Computed values

PBEsol run on Sc6Ru5Co (space group Immm, orthorhombic) (remark: without LO-TO splitting) finished: ω_max(Γ) = 291 1/cm
r²SCAN+D4 run on Ga2Se5 (space group C2/m), sheet, 1 layer (remark: doubtful: it includes the strain energy of another functional's geometry) finished: formation enthalpy = -0.40 eV atom⁻¹
HSE12 run on PbFCl-type NdSF(100), 3.9 Å film finished: ionisation energy = 7.36 eV
PBEsol+D3(BJ) run on MgCd3Te4 (space group P-43m, cubic) finished: formation enthalpy = -0.35 eV atom⁻¹
HISS run on CdHg3ZnSe5 (space group Imm2), (100) surface, 8.5 Å film finished: electron affinity χ = 4.38 eV
HSE06 run on MgAu8Al2 (space group P-1, triclinic) finished: N(E) within ~0.4 eV of EF = 0.199 states/eV per atom
PBEsol run on MoPt2(110) (space group Immm, orthorhombic), 6.8 Å film finished: N(E) within ~0.2 eV of EF = 0.796 states/eV per atom
HSE06 run on PdNiGe (space group P4/nmm, tetragonal) finished: N(E) within ~0.4 eV of EF = 0.142 states/eV per atom
WC run on BaIr2GaSn (space group P4/nmm) finished: N(E) within ~0.2 eV of EF = 0.432 states/eV per atom
MACE-MPA-0 (machine-learned potential) run on La8Co3Pd (space group R-3m, rhombohedral) finished: Hill shear modulus = 11.51 GPa, Hill-averaged Young's modulus = 30.58 GPa, second-order elastic constant C11 = 53.71 GPa, second-order elastic constant C12 = 28.38 GPa, second-order elastic constant C13 = 21.75 GPa, second-order elastic constant C33 = 31.26 GPa
PBEsol run on Cd2ZnSeTe2(010) (space group Cmc21, orthorhombic), 3.8 Å film finished: calculated band gap = 1.89 eV
PBEsol run on Ag2SnFCl5 (space group I4mm) finished: formation enthalpy = -0.87 eV atom⁻¹
HSE06 run on SrMgZnSb2O8 (space group P3) finished: conduction-band effective mass = 0.44 m_e
HSE06+D3(BJ) run on ZrSn3S8 (space group P-3m1, trigonal), selenium-on-sulfur substitution (site 4 of 4), 1 in 24 finished: calculated widest gap in the density of states around EF = 1.869 eV, calculated E_LUMO − E_HOMO = 1.869 eV
r2SCAN run on Be2HgZnSe4(010) (space group Cm, monoclinic), 5.8 Å film finished: surface energy per unit area = 0.32 J/m2
optB88-vdW run on MgScCrS4 (space group Imma, orthorhombic), neutral antisite scandium on the magnesium sublattice, 28-atom cell finished: cell spin magnetic moment = 12.9 μ_B, maximum local spin moment = 3.194 μ_B
r2SCAN run on TiHfCN (space group Pmm2), neutral Ti-on-Hf antisite (next to 2 C and 4 N), 32-atom cell, from the pure elements finished: E_f = 0.26 eV
r²SCAN+D3(BJ) run on Ba2LaCu5S6 (space group C2/m, monoclinic), chlorine-on-sulfur substitution (3-fold site), 1 in 12 finished: substitutional energy = 0.68 eV
r2SCAN run on Li5HF4 (space group R-3m, rhombohedral), sulfur-on-fluorine substitution (site 1 of 2), 1 in 16 finished: unit-cell edge length a = 2.886 Å, cell parameter along the c axis = 35.63 Å, average distance from the dopant site to its 6 nearest neighbors = 2.245 Å, change in average atomic volume = 7.367 %
HISS run on Lu5Si3 (space group P63/mcm, hexagonal), arsenic-on-silicon substitution, 16.7% As finished: N(E) within ~0.4 eV of EF = 0.387 states/eV per atom
HSE06 run on LaZrGe (space group I4/mmm), neutral Zr vacancy, 30-atom cell finished: N(E) within ~0.4 eV of EF = 0.946 states/eV per atom
N12-SX run on SbAlTe3 (space group P-1), (100) surface, 8.1 Å film finished: ionisation energy = 5.52 eV
HSE06 run on Zr4PtGa(100) (space group I422, tetragonal), 6.7 Å film finished: N(E) within ~0.2 eV of EF = 0.698 states/eV per atom
HSE06 run on Mg4YPt2 (space group P42/mnm, tetragonal), neutral antisite magnesium on the yttrium sublattice, 28-atom cell finished: N(E) within ~0.4 eV of EF = 0.389 states/eV per atom
HSE06 run on Nb3MoRu2, (010) surface slab, about 13 Å thick ({110} on the underlying cubic axes), with Rh for the outermost Ru finished: work function φ = 4.50 eV
r²SCAN0 run on chalcopyrite CuInS2, arsenic-on-indium substitution, 1 in 8 finished: calculated widest gap in the density of states around EF = 2.007 eV, calculated E_LUMO − E_HOMO = 2.007 eV [observed: undoped CuInS2 (chalcopyrite, I-42d): band gap 1.55 eV (direct)]
HSE06 run on FrRbMnF6(110) (space group F-43m, cubic), 12.5 Å film finished: mean NN distance = 2.077 Å, vertical distance between the film's topmost and bottommost nuclei = 11.62 Å, minimum distance between any two atoms = 1.790 Å
PBEsol run on Y7LuAsP3Te4 (space group C2/m, monoclinic), far pair (remark: doubtful: the cell, or its vacuum, may be too small for this result) finished: energy of the pair relative to the two isolated defects = 0.018 eV
LDA run on Sr2In3GaO8 (space group R-3m, rhombohedral) (remark: doubtful: it includes the strain energy of another functional's geometry) finished: formation energy referenced to the Fd-3m phases of SrIn2O4 and SrGa2O4 = 4.150 meV/atom
rev-vdW-DF2 run on Nb2WMoSe8 (space group P3m1, trigonal), neutral selenium vacancy (site 4 of 8), 36-atom cell, from the pure elements (remark: doubtful: it includes the strain energy of another functional's geometry) finished: E_f = 3.48 eV
OFR2 run on In3GaAl4N8 (space group P3m1, trigonal), neutral aluminum vacancy (site 2 of 4), 48-atom cell (remark: doubtful: the moment doesn't fit the electron count, so bands are partly filled on this k-mesh) finished: cell spin magnetic moment = 2.761 μ_B, maximum local spin moment = 0.506 μ_B
r²SCAN+rVV10 run on TlSnCl3 (space group R-3, rhombohedral), neutral antisite thallium on the tin sublattice, 30-atom cell, from the pure elements finished: E_f = 0.54 eV